Calculations on the (110) surface of Sn₆NiDy₂ (Cmmm) (outermost layer Sn, subsurface Dy) with r2SCAN yield a surface energy of 0.95 J m⁻².
Calculations on the (111) surface of AuCu3-type In₃Sc (outermost layer In3Sc, subsurface In3Sc) with r2SCAN yield a surface energy of 0.58 J m⁻².
With r2SCAN+U, we obtain for the (100) surface of monoclinic Li₂MnS₂O₈ (outermost layer O (out of SO), subsurface S (out of SO) and O) a surface energy of 0.56 J m⁻².
With r2SCAN+rVV10, we obtain for the (101) surface of BeHgTe₂ (I4̄2d) (outermost layer a half-occupied layer of Te, subsurface Hg) a surface energy of 0.56 J m⁻².